Simulation summary

We ran HSE06 on r2SCAN geometries on an O atom (bonded to 1 Ga and 2 Zn at 1.84 to 2.00 Å) in amorphous In-Ga-Zn-O (In:Ga:Zn = 1:1:4) (quenched sample no. 6, free of defects) (remark: such values missed their lab check; a learned potential made the glass) and found that its quadrupole coupling C_Q of ¹⁷O is 5.17 MHz. When diamond (Fd-3m) with Sn on 3.12% of the C sites (5.5×10²¹ cm⁻³) (periodic array of neutral dopants, at the undoped r2SCAN lattice) is calculated with DFT-r2SCAN, the mean linear lattice strain if the cell were freed is 3.266 % and the linear lattice strain per dopant density is 5.89 Å³. We ran DD-r2SCAN on the v$_{O}$–Al$_{Ga}$ complex in beta-gallium oxide in C2/m, monoclinic (mean bond lengths 2.00 Å to the 6 O neighbours of the Ga site and 1.87 Å to the 3 Ga neighbours of the O site, net magnetization 1 μB at charge +1 and 0 μB at charge 0, metastable configuration of charge +1) (remark: one charge is never the lowest (negative U); the pair isn't bound at some charges) and found that its mass-weighted displacement ΔQ between the charge states (+1/0) is 3.47 amu^½ Å and its largest displacement of an atom between the charge states (+1/0) is 0.26 Å. We ran DFT-PBEsol on N diffusion in bulk bcc Ta (remark: the same calculation in r2SCAN missed its lab check) and found that its energy of the substitutional N above the most stable state of N there is 2.74 eV and its energy of the interstitial N above the most stable state of N there is 0.00 eV. When Ge on Ga's site next to interstitial N in wurtzite GaN in P63mc (net spin 1 μB at charge +1 and 0 μB at charge 0) is calculated with DFT-HSE06 (remark: the carrier changes its orbital on the way; from an extrapolated curve; such barriers missed their lab check, and real ones can be far lower), the classical capture barrier from the configuration-coordinate curves (hole capture at charge 0) is 0.27 eV. When interstitial Al in HfB2 in P6/mmm is calculated with DFT-r2SCAN (remark: not checked against measurements; may not be converged with the cell's size; it pushes an atom of B off its site), the solution energy (against bulk Al) is 9.29 eV. When a C atom (bonded to H, 2 C and Pt) of intact adsorbed Pt(MeCp)Me3 on pristine Ru(0001) (coverage 0.99 × 10¹⁴ cm⁻²) is calculated with r2SCAN+rVV10 (remark: partly dissociated, with a bond stretched by over 18%; at best metastable, as a reacted form is lower), the bond length C-H is 1.09 Å, the shortest bond length C-C is 1.47 Å, the longest bond length C-C is 1.50 Å, the bond length C-Pt is 2.21 Å and the height above the adsorbate-free surface's top heavy atom is 2.9 Å. We ran HSE06-D3(BJ) on r2SCAN+rVV10 geometries on a bilayer of PtSSe (Se-Pt-S from the bottom) on GaS in AbbA BaC stacking (sites lettered from the bottom, anions in capitals, strained to a common lattice) (remark: not checked against measurements) and found that its electrostatic potential step (vacuum above minus below) is -819.2 mV. When a Ga atom (with a share of the trapped electrons; neighbours O at 1.83, 1.89 and 1.91 Å; nearest metal Ga at 2.44 Å; 1.66 Å from the defect) at an O vacancy (charge 0; the missing O was bonded to 2 In and 2 Ga; nearest metals Ga at 1.7 Å, Ga at 1.8 Å, In at 2.0 Å, In at 2.4 Å and In at 3.5 Å) in amorphous In-Ga-Zn oxide (In:Ga:Zn = 3:2:1) is calculated with HSE06 on r2SCAN geometries (remark: such values missed their lab check; a learned potential made the glass; includes a lasting rearrangement of the glass), the quadrupole coupling C_Q of ⁷¹Ga is 21.3 MHz and the field-gradient asymmetry η is 0.19. We ran DFT-HSE06 on Mn on Sn's site in rutile SnO2 in P42/mnm (charge +1, spin 2, about C2v symmetry, nucleus: O with 1 Mn at 1.85 Å and 2 Sn at 2.11 Å, 1.85 Å from the atom with the most spin) and found that its net p spin on the atom (in its PAW sphere) is -0.021 electrons. When one impact of a neutral 25 eV Kr atom on bare ($\bar{1}$11)-oriented monoclinic HfO$_{2}$ surface (incidence along the normal, b = 1.69 Å to O at the top and b = 0.10 Å to Hf at depth 0.9 Å below the top, aimed 0.1 Å from the highest Hf atom, slab at 0 K, depths referenced to the host's highest atom, positive below, negative above) is calculated with r2SCAN molecular dynamics (remark: the total energy wasn't well conserved; one trajectory, not a mean), the kinetic energy of the projectile (at 1.3 fs) is 25.03 eV, the kinetic energy of the projectile (at 9.8 fs) is 25.05 eV, the kinetic energy of the projectile (at 18.4 fs) is 24.96 eV, the kinetic energy of the projectile (at 27 fs) is 24.02 eV, the kinetic energy of the projectile (at 35.7 fs) is 17.70 eV and the kinetic energy of the projectile (at 43.3 fs) is 3.04 eV. We ran rev-vdW-DF2 on TDMA-Sn on a bare Cu(100) slab (coverage 0.99 per nm², reacted: split into SnC6H18N3 (on Cu) and C2H6N (on Cu), 1 Sn-N bond opened) (remark: the same calculation in r2SCAN+rVV10 missed its lab check; other products may be lower) and found that its reactive adsorption energy from the gas (negative if exothermic) is -2.97 eV. When a Ga atom (bonded to 5 O at 1.84 to 2.03 Å) in non-crystalline Ga-Zn oxide of metal composition Ga:Zn = 5:1 (quenched sample no. 4, free of defects) is calculated with DFT-r2SCAN (remark: such values missed their lab check; a learned potential made the glass), the quadrupole coupling C_Q of ⁷¹Ga is -8.6 MHz and the field-gradient asymmetry η is 0.85. When gaseous WF5(SMe) (name: pentafluoro(methanethiolato)tungsten) is calculated with G0W0@ωB97X-D3(BJ)//ωB97X-D3(BJ) (remark: not checked against measurements), the binding energy of occupied level 19 (counted from the highest, with levels of like energy grouped) is 25.2 eV, the binding energy of occupied level 20 (counted from the highest, with levels of like energy grouped) is 36.4 eV and the binding energy of occupied level 21 (counted from the highest, with levels of like energy grouped) is 37.4 eV. We ran r2SCAN+rVV10//rev-vdW-DF2 on the reaction SiHCl3* → SiHCl2* + Cl* on Si-terminated IrSi(011) (axes b < a < c) precovered with 3.8 PF3 per nm² (1.57 nm² surface supercell) (remark: the same calculation in rev-vdW-DF2 missed its lab check on clean surfaces' barriers; a lower path, on which other bonds change too, may exist) and found that its activation barrier from the adsorbed reactant is 1.20 eV and its energy of the transition state relative to the gas-phase reactant is 0.80 eV. When a shorted capacitor of wurtzite Al0.67Sc0.33N (0001) between Ti-ended TiN(111) electrodes (8 cation planes thick, ordered alloy with zigzag chains of the rarer cation, rock-salt TiN strained to fit the film, single domain, with Ga in place of all the outermost cations at its top interface, polarized toward the top interface, at the interface that the polarization points away from) is calculated with r2SCAN+rVV10 (remark: not checked against measurements; the electrode is strained by up to 5.6%; an interface reacted), the distance from the film's outermost cations to the electrode's first plane is 2.45 Å, the buckling of the electrode's first plane is 0.08 Å, the Bader charge of the nearer half of the electrode is 5.79 e/nm², the mean Bader charge of the film's outermost N is -2.20 e and the greatest height of the film's N beyond its outermost cations is 0.85 Å.